Calculated properties

(101) face of alpha-cristobalite SiO2 carrying 4.9 hydroxyls per square nanometre as single silanols, Zr atom (in C9H17N2O3Zr; bonded to 2 N and 3 C, and to O of the surface) of the adsorbed product of the step O-Zr(C5H5)(NMe2)2* + O3 → O-Zr(NMe2)2(C5H5O3)* (earlier: ZrCp(NMe2)3 binds at O-H and loses NMe2 as HNMe2), coverage 0.61 per nm² by HSE06 ΔSCF on r²SCAN+rVV10 geometries (remark: its lab check passed, but had no case like this; its calibration, in a metal, may not carry over; the product may have lower forms; less sure for a transition metal in a compound) => core-level Zr 3d5/2 binding energy (from the vacuum level of the adsorbate-free surface, calibrated to one measured line) 186.07 eV
hydroxylated m-ZrO2(-111) at a bridging OH coverage of 4.5 nm⁻², surface Zr atom (bonded to 6 O, and to N of the adsorbate; 1.5 Å below the adsorbate-free surface's top heavy atom) beside intact adsorbed HNMe2, coverage 0.75 per nm² by HSE06 ΔSCF on r²SCAN+rVV10 geometries (remark: its lab check passed, but had no case like this; its calibration, in a metal, may not carry over; less sure for a transition metal in a compound) => core-level Zr 3d5/2 binding energy (from the vacuum level of the adsorbate-free surface, calibrated to one measured line) 185.85 eV